Simulation summary

When CeVO3 (P21/c, No. 14) is calculated with r²SCAN+U, the Ce 5d orbital occupancy per atom is 1.2, the band center ε_5d − E_VBM of occupied Ce states is -5.18 eV, the Ce 4f orbital occupancy per atom is 1.2, the band center ε_4f − E_VBM of occupied Ce states is -0.41 eV, the V 3d orbital occupancy per atom is 3.1 and the band center ε_3d − E_VBM of occupied V states is -3.05 eV.

We ran r2SCAN meta-GGA on Mg3(PO4)2-III and found that its electron band mass is 0.48 mₑ.

When NiRhBi2 (P-3m1) is calculated with r2SCAN meta-GGA, the bulk modulus B is 112 GPa.

When Sm3OsO7 (Cmcm, No. 63) is calculated with r2SCAN meta-GGA, the T_N (without 4f moments) is 53 K, the mean-field ordering temperature excluding 4f moments is 253 K, the Weiss constant θ without 4f-electron moments is -234 K, the total magnon bandwidth W_mag is 50 meV and the spin-wave velocity along the fastest direction is 28 km/s.

When CaNiRuGe2 (I-4m2, No. 119) is calculated with r2SCAN meta-GGA, the lightness (L*) is 72, the a* value is 5, the CIELAB b* (+ yellow, − blue) is 4 and the CIELAB chroma C* is 7.

We ran r2SCAN meta-GGA on Ni14AlSi (P4/mmm, No. 123) and found that its N_3d(E_F) of Ni in states/(eV·Ni atom) is 1.22, its N_3p(E_F) of Al in states/(eV·Al atom) is 0.17 and its N_3p(E_F) of Si in states/(eV·Si atom) is 0.24.

When Sc8AgGa2 (C2/m, No. 12) is calculated with r2SCAN meta-GGA, the V_zz(Ag) is -3.59 ×10²¹ V/m², the quadrupole asymmetry parameter for silver is 0.99, the V_zz(Ga) is 3.24 ×10²¹ V/m², the quadrupole asymmetry parameter for gallium is 0.88, the magnitude of the Ga quadrupole coupling constant is 13.4 MHz and the position of the highest-frequency peak in the gallium NQR spectrum is 7.51 MHz.

When Cm2SiAt2 (P-3m1) is calculated with r²SCAN+rVV10, the Cm 6d partial density of states at the Fermi level per eV per Cm atom is 0.16, the Cm 5f partial density of states at the Fermi level per eV per Cm atom is 0.009, the N_3p(E_F) of Si in states/(eV·Si atom) is 0.13 and the N_6p(E_F) of At in states/(eV·At atom) is 0.047.

We ran r²SCAN+rVV10 shifted to the HSE06 gap on TlErSnCl6 (P312, No. 149) and found that its ordinary refractive index at 589 nm is 1.98 and its refractive index along the c axis at 589 nm is 1.92.

When Ba2Mn(PO4)2 (P21/c, No. 14) is calculated with r²SCAN+U, the electron effective mass for density of states calculations is 0.51 mₑ, the N_c at room temperature is 9e+18 cm⁻³, the splitting between the lowest CB and the next like-spin CB is 0.38 eV, the density-of-states mass m_d* for holes is 14 mₑ, the N_v at room temperature is 1.4e+21 cm⁻³ and the splitting between the top valence band and the next same-spin band is 0.00 eV.

Experiment gives CaSiO3 (perovskite, Pm-3m) a bulk modulus of 232 GPa (X-ray diffraction compression). Experiment gives CaSiO3 (phase not stated) a density of 2.9 g/cm³. When CaSiO3 (C2/m, No. 12) is calculated with r2SCAN meta-GGA, the elastic shear modulus is 46.9 GPa, the E-modulus is 119 GPa, the Poisson ratio is 0.27, the crystal density is 3.18 g/cc, the hydrostatic bulk modulus is 84.8 GPa and the universal elastic anisotropy index is 1.3.

When La11Pd4Ge6 (C2/m, No. 12) is calculated with r2SCAN meta-GGA, the density of states at the Fermi energy is 0.54 per eV per atom.

We ran r2SCAN meta-GGA on CaAu2P4 (Fddd, No. 70) and found that its spectral reflectance R(λ) at 450 nm is 38 %, its spectral reflectance R(λ) at 550 nm is 40 %, its spectral reflectance R(λ) at 633 nm is 38 % and its spectral reflectance R(λ) at 650 nm is 38 %.

When TlPuHF6 (P1, No. 1) is calculated with r2SCAN meta-GGA, the magnitude of the Pu spin magnetic moment with spin-orbit coupling is 3.29 Bohr magnetons and the total spin moment M_spin with spin–orbit coupling (SOC) is 3.84 μB per formula unit.

Measurements on YbNi5 (P6/mmm) find a saturation moment per atom of 0.6 μB (CaCu5 type, along c, saturation moment per rare earth ion, Ni non-magnetic). We ran r2SCAN meta-GGA on YbNi5 (P6/mmm, No. 191) and found that its spontaneous magnetization is 0.41 T and its spin polarization P at the Fermi energy is -79 %.

When Ba2InO4 (I4/mmm, No. 139) is calculated with HSE06 hybrid DFT, the maximum magnitude of the atomic-sphere moment μ(O) is 0.31 Bohr magnetons.